Simulation summary

We ran r2SCAN+rVV10 on the tetragonal (P42/nmc) phase of ZrO2 doped with Ni on 6.25% of cation sites, with 3.12% of the O sites vacant for charge compensation (σ = 0, single SQS configuration, Zr30Ni2O62) (remark: not checked against measurements) and found that its Hill-averaged bulk modulus is 168 GPa and its Hill-averaged shear modulus is 66 GPa.
When Ga,Ta-codoped polar orthorhombic Hf0.5Zr0.5O2 (Pca2₁) with 6.25% Ga and 6.25% Ta on the cation sites (σ = 0, single SQS configuration, Hf14Zr14Ga2Ta2O64) is calculated with DFT-LDA (remark: not checked against measurements), the Hill-averaged bulk modulus is 218 GPa and the Hill-averaged shear modulus is 107 GPa.